Mo(N(CH3)2)3 adsorbed on Si-terminated tetragonal MoSi2(112) precovered with 1.2 N(CH3)2 per nm² (1.65 nm² cell) was studied in rev-vdW-DF2 (remark: this method missed its lab check on clean surfaces), where its reaction energy to form it from solid molybdenum and gaseous CH4, NH3 and H2 equals 2.92 eV and its change in adsorbate binding energy from the clean surface (positive = weakened, negative = strengthened) equals -0.09 eV. Within HSE06 hybrid DFT, V_N defect in the interface region of Si3N4 on Si(111) (4.5 Å into the amorphous Si3N4 from interface 1, at a site bonded to 3 Si, Fermi level at the VBM of Si, against N2 molecules) (remark: one site in one model; not checked against measurements) is found to have an E_f (q = +1) of 4.24 eV, an E_f (q = 0) of 4.72 eV and an E_f (q = -1) of 4.30 eV. Rh(cyclo[C(CH2)CHCHCHCH])(1,3-cyclohexadiene) adsorbed on Rh(100) (chd: 1,3-cyclohexadiene) was studied in r2SCAN+rVV10//rev-vdW-DF2 (remark: the same calculation in rev-vdW-DF2 missed its lab check; an adsorbate's ring lies on the surface, and has nearly left its metal; some starts fell apart, so it may be short-lived), where its formation energy E_f with respect to solid rhodium and gaseous CH4 and H2 equals 9.65 eV. Within rev-vdW-DF2, atomic Ir on Si-terminated IrSi(011) (b < a < c setting) with 5.1 F per nm² preadsorbed (1.57 nm² cell) (remark: this method missed its lab check on clean surfaces; the surface itself rearranges) is found to have a formation energy relative to the Ir bulk phase of 1.28 eV and a change in adsorbate binding energy from the clean surface (positive = weakened, negative = strengthened) of 0.08 eV. Within HISS, interstitial H near the interface of SiO2 on Si0.5Ge0.5(001) strained to Si (0.9 Å into the amorphous SiO2 from interface 2, bonded to 1 O at charge +1, bonded to 1 Si at charge -1, Fermi level at the VBM of Si0.5Ge0.5, against H2 molecules) (remark: one site in one model; not checked against measurements) is found to have an E_f (q = +1) of 0.90 eV and an E_f (q = -1) of 1.99 eV. N adatom on Ru(0001) already carrying 9.8 CO species/nm² (1.02 nm² cell) was studied in rev-vdW-DF2 (remark: this method missed its lab check on clean surfaces), where its energy of formation from NH3(g) and H2(g) equals 0.21 eV and its change in adsorbate binding energy from the clean surface (positive = weakened, negative = strengthened) equals 0.58 eV. N interstitial near the amorphous Al2O3/amorphous InGa3Zn2O8 interface (0.7 Å into the amorphous InGa3Zn2O8 from interface 2, bonded to 1 In + 2 O at charge +3, bonded to 1 Ga + 1 O + 2 Zn at charge -1, Fermi level at the VBM of amorphous InGa3Zn2O8, against N2 molecules) was studied in r2SCAN meta-GGA (remark: one site in one model; includes a wider rearrangement of the stack; not checked against measurements), where its E_f (q = +2) equals 0.20 eV and its E_f (q = +1) equals 1.53 eV. Within optB88-vdW//rev-vdW-DF2, N(CH3)2* on Al3Ti(110) (Al-terminated) with 11.4 C per nm² pre-adsorbed (1.4 nm² cell) (remark: the same calculation in rev-vdW-DF2 missed its lab check on clean surfaces; the surface itself rearranges; an adsorbed state may be short-lived; may include a further rebuilding of the surface) is found to have an E_form (ref. CH4(g), NH3(g), H2(g)) of -0.53 eV and a change in adsorbate binding energy from the clean surface (positive = weakened, negative = strengthened) of -1.19 eV.